Simulation summary

With ωB97M-V//r2SCAN+rVV10, we obtain for the reaction Ru(tmm)(CO)3 → Ru(tmm)(CO)2* + CO (Ru(tmm)(CO)3 = tricarbonyl(trimethylenemethane)ruthenium) at a full inhibitor layer of (tert-butyl)(dimethylamino)dimethylsilane (bound by SiMe2(tBu)(NMe2) + H* → SiC6H15* + C2H7N; 2.1 per nm²) on amorphous SiO₂ with 4.1 OH/nm² (1.45 nm² cell) (remark: not checked against measurements; from a constrained structure, not a true saddle; one patch of a glass that a learned potential made; the slab has a lower form) a saddle-point energy relative to the isolated reactants of 1.18 eV, an energy barrier with respect to the adsorbed state of 1.92 eV and a change in transition-state energy on inhibition, inhibited minus uninhibited, most favourable site on each surface of 0.35 eV.

With BEEF-vdW on rescaled rev-vdW-DF2 geometries, we obtain for Hf_Ni in NiSi(111) (Ni/Si-terminated, site depth 1.7 Å) (axes b < a < c, Hf relaxes off the site) (remark: the same calculation in rev-vdW-DF2 missed its lab check on pure metals; a host atom moved far off its site; reference state: metastable, as a structure with a displaced host atom lies lower) an energy change on moving the impurity to this site from an equivalent site 4.0 Å below the surface of -1.05 eV.

Calculations on a Zn atom (bonded to 4 O; 3.36 Å from the defect) at interstitial H (charge -1; as H on metal; nearest metals Zn at 1.6 Å, Zn at 1.8 Å, Ga at 3.0 Å, Zn at 3.4 Å and Zn at 3.4 Å) in non-crystalline InGaZnO₄ formed by cooling at 3 kelvin per picosecond with HSE06 on r2SCAN geometries (remark: such values missed their lab check; a learned potential made the glass; usually not the lowest form at this charge; includes a lasting rearrangement of the glass) yield a ⁶⁷Zn NQCC (C_Q) of 25.1 MHz.

With PBEsol on r2SCAN+rVV10 geometries, we obtain for a free-standing (-111) film of 6 cation layers cut from monoclinic (P21/c) Hf0.5Zr0.5O2 (Hf and Zr in alternate planes, bare, doped with 1 Si for Hf per 44 Å² cell, dopants in the outermost cation layer) (remark: not checked against measurements) an energy to dissolve Si, consuming low cristobalite and producing monoclinic HfO₂ of 0.922 eV per Si and a dopant-induced shift in the vacuum-level step ΔE_vac (dopant side minus far side) of 0.68 eV.

Calculations on substitutional F at the O site in a-InGaZnO with In:Ga:Zn = 2:3:1 (at an O site originally bonded to Ga at 1.86 Å, Zn at 2.05 Å, In at 2.10 Å, In at 2.30 Å, Fermi level at the conduction band minimum, against ½F2 and ½O2) with HISS (remark: a learned potential made the glass; not checked against measurements; one site in one model) yield a defect formation energy, q = +1 of -0.33 eV and a defect formation energy, q = -1 of 1.60 eV.

Calculations on the dissociative attachment of a free electron to FCO (gas phase, products CF⁻ and O) with CCSD(T)//ωB97X-D3(BJ) (remark: not checked against measurements) yield a thermodynamic threshold (T = 0 K) of 6.38 eV.

Calculations on the reaction Mg (adatom) + Ga (top layer) → Mg (top layer) + Ga (adatom) (an adatom's exchange into the top layer) on clean GaAs(110) surface (1.35 nm² cell) with HSE06-D3(BJ)//r2SCAN+rVV10 (remark: not checked against measurements) yield an energy of reaction of 0.19 eV and an energy of reaction to the product, lowest-energy site found of -0.41 eV.

With r2SCAN+rVV10, we obtain for monoclinic P21/c ZrO₂ with 18.8% cation-site Er doping and 4.69% of O sites vacant for charge compensation (stress-free, one quasi-random Zr26Er6O61 cell) an effective coordination number of Er of 6.6, a mean bond distance of Er to its bonded neighbours of 2.269 Å, an effective coordination number of Zr of 6.4, a mean bond distance of Zr to its bonded neighbours of 2.131 Å, an effective coordination number of O of 3.4 and a mean bond distance of O to its bonded neighbours of 2.150 Å.

Calculations on tetragonal (P42/nmc) ZrO2 (clamped to the polar phase's (111) plane at +1% biaxial strain, in its own lowest orientation) with r²SCAN (remark: not checked against measurements) yield a smallest pseudocubic lattice constant of 5.107 Å, an intermediate axis length of the pseudocubic unit cell of 5.108 Å and a largest of the three pseudocubic cell lengths of 5.250 Å.

Calculations on the reaction Rh(acac)(CO)2* + O* → Rh(CH3C(O)CHC(CH2)O)(CO)2* + OH* on Rh(111) precovered with 7.6 O per nm² (1.57 nm² cell, acac: acetylacetonate) with harmonic transition-state theory on rev-vdW-DF2 (remark: this method missed its lab check on clean surfaces' barriers; the layer rearranges into a higher form than its reference, and a lower one may exist; the search may have missed a lower arrangement of the layer; may be too fast, as any rise to the separated fragments isn't counted) yield a 200 °C forward rate constant per site at unit coverages, log10(k/s⁻¹) of 3.9, a 300 °C forward rate constant per site at unit coverages, log10(k/s⁻¹) of 5.4 and a 400 °C forward rate constant per site at unit coverages, log10(k/s⁻¹) of 6.4.

Calculations on the splitting of adsorbed SiBrCl into adsorbed SiBr and one chlorine adatom on the silicon-terminated (101̄1) plane of hexagonal MoSi₂ with optB88-vdW//rev-vdW-DF2 (remark: the same calculation in rev-vdW-DF2 missed its lab check) yield an activation barrier relative to the adsorbed reactant of 0.35 eV.

With RPBE-D3//r2SCAN+rVV10, we obtain for ZnEt2 adsorbed on bare monoclinic HfO2(001) (coverage 0.95 per nm², intact) (remark: not checked against measurements; the surface is metastable, as it has a lower form) an adsorption energy E_ads (negative = exothermic) of -0.93 eV.

Calculations on gaseous CHClI⁻ (anion of: chloroiodomethyl radical) with ωB97M-V//ωB97X-D3(BJ) yield a multiplicity of the electronic ground state of 1.

With optB88-vdW//rev-vdW-DF2, we obtain for MoO(OH)Cl₂_ads + H_ads → MoOCl₂_ads + H₂O_ads on Mo₂N(001) (β phase, Mo/N-terminated) (remark: the same calculation in rev-vdW-DF2 missed its lab check) a ΔE‡ from the separately adsorbed reactants of 2.06 eV.

With HSE06 ΔSCF on r2SCAN+rVV10 geometries, we obtain for a Cl atom (in Cl2MoO2; bonded to Mo; one of 2 alike) of reacted MoO2Cl2 (turned into Cl3MoO2 (with Cl from the slab, on Si)) on Cl-terminated Si(100)-(2×1) (one Cl per dimer atom) (coverage 0.85 per nm²) (remark: not checked against measurements; other products may be lower; less sure, as electrons probably drifted into a level that the hole pulls down) an EB(Cl 2p3/2) − EB(Cl 2p3/2, Cl bonded to Mo in MoO₂Cl₂ gas) of -2.65 eV.

Calculations on the gas-phase dissociation BMe2(OEt)⁺ → BMe2 + OEt⁺ (rearranged) with ωB97M-V//ωB97X-D3(BJ) (remark: not checked against measurements) yield a dissociation energy at 0 K of 2.65 eV.

Calculations on As substituting for Si at the (0001) stacking fault, (4,1) in Zhdanov notation, in SiC (P6₃mc) (4H polytype, Zhdanov numbers counted towards the Si face, charge +1) with HSE06 on r2SCAN geometries (VASP) (remark: not checked against measurements; uncertain by about 0.005 eV from the potential step across the fault) yield an energy change on moving the guest from a bulk cubic site on its lower-energy side of the polar fault to the site nearest the fault plane (negative if bound) of 0.092 eV and an energy change on moving the guest from a bulk cubic site on its lower-energy side of the polar fault to the lowest-energy site near the fault (negative if bound) of -0.005 eV.

Calculations on self-trapped holes (peroxide, charge state +2) in amorphous In-Zn-O (In:Zn = 1:5) (on atoms within a few Å of an O site at the top of the valence band, originally bonded to Zn at 1.88 Å, Zn at 2.01 Å, Zn at 2.06 Å, Zn at 2.09 Å) with HSE (remark: a learned potential made the glass; not checked against measurements, and a related check on crystals missed; one site in one model) yield a (2+/0) defect level below the bottom of the conduction band of 1.15 eV and a (2+/0) defect level above the top of the valence band of 0.83 eV.

With LC-ωPBE-D3(BJ)/SMD//B3LYP-D4, we obtain for the aqueous cleavage of the Si-O bond of Si(OH)-O at a corner of the cube Si8O12, whose other corners bear H (a cluster model of SiO2) by HF (3 further explicit waters, etchant at 1 mol/L, associative path) (remark: this method missed its lab check) a G_rel of the reactant complex (RC) at 25 °C, with the infinitely separated reactants set to zero of 18.4 kJ mol⁻¹, a ΔG of the adduct intermediate with respect to the separate reactants at 25 °C of 24.4 kJ mol⁻¹, a free energy of the second transition state (Si–O bond breaking and hydrogen transfer) with respect to the isolated reactants at 25 °C of 62.0 kJ mol⁻¹ and a relative free energy of the product complex (PC) at 25 °C, with the sum of the isolated reactants set to zero of 16.4 kJ mol⁻¹.

Calculations on RP Ca₂SnO₄ (stress-free) with HSE06 on r2SCAN+rVV10 geometries (remark: not checked against measurements) yield an energy relative to 1 perovskite CaSnO3 + 1 rock-salt CaO of 50.6 meV per formula unit.

With PBE0-D3(BJ)//ωB97X-D3(BJ), we obtain for cleavage of the NBr₂–Br bond in gas-phase NBr₃ (remark: not checked against measurements) a bond strength (BDE, 0 K) of 1.08 eV.

Calculations on a Ru substitutional on W (RuW) in WSi₂ (I4/mmm) (rich limits set by the pure elements or spontaneous vacancies, ignoring other compounds) with RPBE on r2SCAN geometries (remark: not checked against measurements; may not be converged with the cell's size) yield a Ru impurity formation energy in the W-rich limit, referenced to bulk Ru of 0.37 eV and a Ru impurity formation energy in the Si-rich limit, referenced to bulk Ru of -0.54 eV.

Calculations on substitutional Pb on the W site in freestanding 2H-WS₂ monolayer with r2SCAN+rVV10+SOC (remark: the same atoms are lower as another defect; such values missed their lab check) yield a (+/0) defect level above the top of the valence band of -0.04 eV, a (+/0) defect level below the bottom of the conduction band of 1.75 eV, a (+1/0) charge transition level relative to the vacuum level of -5.76 eV, a (0/-) defect level above the top of the valence band of 0.85 eV, a (0/-) defect level below the bottom of the conduction band of 0.86 eV and a (0/-1) charge transition level relative to the vacuum level of -4.87 eV.

With r2SCAN with HSE06 band edges, we obtain for a N substitutional on O (NO) in ferroelectric NbLiO₃ (R3c) (remark: a further charge may be stable; this method missed its lab check) a maximum stable charge state of 5 e and a q_min (lowest stable charge state) of -1 e.

Calculations on (cyclopentadienyl)tris(dimethylamido)hafnium adsorbed on a full inhibitor layer of benzenethiol (bound by PhSH + NH2* → C6H5S* + NH3; 3.4 per nm²) on amorphous Si3N4 with 4.3 NH2 and 4.3 NH per nm² (1.16 nm² cell) with transition-state theory on optB88-vdW//r2SCAN+rVV10 (remark: not checked against measurements; one patch of a glass that a learned potential made; the slab has a lower form; with estimated vibrations) yield a base-10 logarithm of the rate constant for desorption of the intact molecule in s⁻¹ at 150 °C of 8.6, a base-10 logarithm of the rate constant for desorption of the intact molecule in s⁻¹ at 250 °C of 10.6 and a base-10 logarithm of the rate constant for desorption of the intact molecule in s⁻¹ at 350 °C of 12.0.

Calculations on sphalerite-structure Al₀.₇₅Sc₀.₂₅N substituted with oxygen on 12.5% of the anion sites and compensating metal vacancies on 4.17% of the cation sites (stress-free, one quasi-random Al34Sc12N42O6 cell) with LDA (remark: not checked against measurements) yield a lattice parameter a of 4.455 Å.

Calculations on the gas-phase reaction CH3CH2CCH → CH3CHCCH + H with r2SCAN+rVV10//PBE0-D3(BJ) (remark: not checked against measurements) yield a reaction enthalpy ΔrH at T = 298 K of 335.9 kJ mol⁻¹.

With r2SCAN-D4//ωB97X-D3(BJ), we obtain for the gas-phase ligand exchange Mo(CH2CHCH2)Cp(CO)2 + AlH3 → MoHCp(CO)2 + AlH2(CH2CHCH2) (remark: not checked against measurements) an enthalpy change of the reaction at 298 K of 117.5 kJ mol⁻¹.

Calculations on the band of the antisymmetric deformation of CH3 bonded to Ru and Si (the lower in wavenumber of 2 such; 2 modes per cell) at the reacting site before the step Cl* + SiMe3* → SiMe3Cl (earlier: SiMe3Cl dissociates at its bond to Cl) on clean Ru(0001) surface (1.0 nm² cell) with rev-vdW-DF2 (remark: not checked against measurements) yield an infrared intensity I⊥ (per cell, field perpendicular to the surface plane) of 3.0 km/mol.

With HISS, we obtain for substitutional N on the O site in amorphous In-Ga-O (In:Ga = 2:1) (at an O site originally bonded to Ga at 1.83 Å, In at 2.03 Å, In at 2.11 Å) (remark: a learned potential made the glass; not checked against measurements, and a related check on crystals missed; a single hole may be bound too weakly; one site in one model) a (+/0) defect level below the bottom of the conduction band of 0.95 eV, a (0/-) defect level below the bottom of the conduction band of 0.68 eV, a (+/0) defect level above the top of the valence band of 2.54 eV and a (0/-) defect level above the top of the valence band of 2.81 eV.

Calculations on a Fe substitutional on In (FeIn) in Al₇InN₈ (Cm) (an ordered alloy, with the pure elements as reservoirs) with rev-vdW-DF2 with HSE06 band edges (remark: not checked against measurements) yield a formation energy with the Fermi level at midgap of 0.07 eV and a favoured charge state with the Fermi energy at the middle of the band gap of 0.00 e.

With rev-vdW-DF2, we obtain for the reaction TiHF3* + H* → TiF3* + H2* on Al-terminated Al3Ti(110) (remark: the saddle is only one stage's, and another may be higher; DFT didn't follow the whole path) a breaking Ti-H bond distance at the TS of 1.74 Å, a forming H–H bond length in the transition state of 1.19 Å, an absolute value of the transition-state imaginary frequency, frozen slab of 623 cm^-1, a Q_ads^TS (Bader, net) of -1.85 e and a zero-point energy contribution to the forward activation barrier of -0.06 eV.